Simulation summary

HSE06 on r²SCAN geometries predicts that the O atom (of those within 4 Å) whose 1s level changes most at an O vacancy (charge 0) in In-Ga-Zn oxide (amorphous, 4:1:1 metal atomic ratio) (remark: such values missed their lab check; a learned potential made the glass; some sites may ionize in a larger cell; some sites aren't minima in HSE06; some sites include a lasting rearrangement of the glass) has a size of the quadrupole coupling C_Q of ¹⁷O (mean over the 3 sites where it's bonded to 3 In) of 5.12 MHz, a size of the quadrupole coupling C_Q of ¹⁷O (mean over the 3 sites where it's bonded to 3 In and 1 Zn) of 3.11 MHz and a size of the quadrupole coupling C_Q of ¹⁷O (mean over the 6 sites where it's bonded to 4 In) of 2.48 MHz.
DFT-r2SCAN gives a hydroxyl's O at interstitial H (charge +1) in amorphous In-Ga-Zn oxide (In:Ga:Zn = 1:4:1) (remark: such values missed their lab check; a learned potential made the glass; some sites include a lasting rearrangement of the glass) a size of the quadrupole coupling C_Q of ¹⁷O (mean over 32 sites) of 5.97 MHz, a size of the quadrupole coupling C_Q of ¹⁷O (lowest of 32 sites) of 3.12 MHz, a size of the quadrupole coupling C_Q of ¹⁷O (highest of 32 sites) of 7.74 MHz, a scatter (1σ) of the size of the quadrupole coupling C_Q of ¹⁷O (over 32 sites) of 1.16 MHz, a size of the quadrupole coupling C_Q of ¹⁷O (mean over the 7 sites where it's bonded to 2 Ga) of 6.23 MHz and a size of the quadrupole coupling C_Q of ¹⁷O (mean over the 6 sites where it's bonded to 1 Ga and 1 Zn) of 6.45 MHz.